Simulation summary

At the DFT-HSE06 level, B3Bi3InP (space group No. 25) shows a N(E) within ~0.2 eV of E_F of 0.139 states/eV per atom.
At the DFT-r2SCAN level, Ni4Te3SO4 (space group I4mm) (no spin) shows a N(E) within ~0.4 eV of E_F of 0.653 states/eV per atom.
At the PBEsol+DMFT level, VRh8 (space group I4/mmm) shows a long-time d-shell moment in the paramagnet (maximum over sites) of 0.112 μ_B, a largest instantaneous d-shell magnetic moment of 1.832 μ_B and a quasiparticle mass enhancement of 1.204.
At the DFT-r2SCAN level, HfS7SeSn3 (space group No. 160) shows a CBM effective mass of 0.42 m₀.
At the DFT-HSE06 level, manganese aluminum boride MAB phase (-1% uniaxial strain along [001]) shows a net spin moment of 0.20 μB per atom.
At the DFT-PBEsol level, HfTa4Fe (space group C2/m) (remark: without LO-TO splitting) shows a top zone-centre optical mode of 207 1/cm.
According to PET-OMat-S (machine-learned potential), As3B3Ga2Sb2 (space group No. 44) (remark: without LO-TO splitting) has a top zone-centre optical mode of 580 1/cm.
At the DD-RSH-CAM level, Al4Ga2InSb10Sc3 (space group No. 5) shows a calculated minimum vertical band gap of 1.118 eV.
At the AM05 level, Hg2Te3Zn (space group No. 71) (remark: doubtful: it includes the strain energy of another functional's geometry) shows a formation energy per atom of -0.07 eV per atom.
At the DFT-HSE06 level, AsP2Sb3Sc6 (space group No. 12) (-1% biaxial strain in the (010) plane) shows a calculated VBM–CBM gap of 0.00 eV.
According to r2SCAN+D3(BJ), S5TaTeZr2 (space group No. 8) (-0.5% biaxial strain in the (001) plane) has a strain-induced change in total energy of 0.529 meV per atom and a mean in-plane stress σ_∥ (positive = tensile) of -0.709 GPa.
At the DFT-r2SCAN level, AgAlCu (space group No. 74) (on the lattice of PtCuAl) shows a mean NN distance of 2.496 angstrom and a mean Ag-site bond distance (CN = 16) of 2.877 angstrom.